DFT results

When the (110) facet of intermetallic ZrTiPdIn (No. 99) (d_slab = 12.8 Å) is calculated with DFT-PBEsol, the surface energy per unit area is 1.53 J m⁻².
When the (10-10) facet of intermetallic PtAg (No. 164) (d_slab = 9.6 Å) is calculated with DFT-HSE06 (remark: doubtful: it includes the strain energy of another functional's geometry), the surface energy per unit area is 1.14 J m⁻².
We ran PBEsol+SOC on the (100) facet of intermetallic TiAgAl2 (No. 119) (d_slab = 9.7 Å) and found that its surface energy per unit area is 1.79 J m⁻².
We ran r2SCAN+SOC on the (001) facet of titanium niobium nitride (Ti2Nb3N5) (No. 12) (d_slab = 9.7 Å) (remark: doubtful: it includes the strain energy of another functional's geometry) and found that its surface energy per unit area is 1.96 J m⁻².
When the (100) facet of Sr4SbTe2Cl (No. 139) (d_slab = 13.0 Å) is calculated with SevenNet-0 (machine-learned potential), the surface energy per unit area is 0.23 J m⁻².
We ran DFT-PBEsol on the (100) facet of intermetallic Ta4Co5 (No. 139) (d_slab = 4.0 Å) and found that its surface energy per unit area is 3.28 J m⁻².
When the (110) facet of gold zinc germanide (AuZnGe) (No. 216) (d_slab = 4.3 Å) is calculated with DFT-r2SCAN, the surface energy per unit area is 0.85 J m⁻².
When the (010) facet of CsAsH (No. 12) (d_slab = 14.1 Å) is calculated with DFT-PBEsol, the surface energy per unit area is 0.39 J m⁻².
When the (001) facet of intermetallic Cr3Rh4 (No. 12) (d_slab = 11.6 Å) is calculated with HSE12 (remark: doubtful: it includes the strain energy of another functional's geometry), the surface energy per unit area is 2.31 J m⁻².
When the (11-20) facet of intermetallic NbAuAl (No. 194) (d_slab = 6.6 Å) is calculated with DFT-PBEsol, the surface energy per unit area is 1.77 J m⁻².
We ran MACE-MPA-0 (machine-learned potential) on the (100) facet of intermetallic YPd3Au4 (No. 139) (d_slab = 4.1 Å) and found that its surface energy per unit area is 1.04 J m⁻².
We ran DFT-PBEsol on the (101) facet of intermetallic Pd3ZnIn2 (No. 123) (d_slab = 6.0 Å) and found that its surface energy per unit area is 1.40 J m⁻².
When the (110) facet of intermetallic MgTiCuIn (No. 99) (d_slab = 4.3 Å) is calculated with DFT-HSE06 (remark: doubtful: it includes the strain energy of another functional's geometry), the surface energy per unit area is 1.11 J m⁻².
We ran DFT (LDA) on the (11-20) facet of CdIn4As4Se (No. 160) (d_slab = 6.5 Å) (remark: doubtful: it includes the strain energy of another functional's geometry) and found that its surface energy per unit area is 0.63 J m⁻².
We ran DFT-HSE06 on the (010) facet of intermetallic Mg2NiGa3 (No. 63) (d_slab = 8.5 Å) (remark: doubtful: it includes the strain energy of another functional's geometry) and found that its surface energy per unit area is 1.12 J m⁻².
When the (100) surface of CoPd3 (I4/mmm) (5.7 Å film) is calculated with MACE-MPA-0 (machine-learned potential), the surface energy per unit area is 1.68 J m⁻².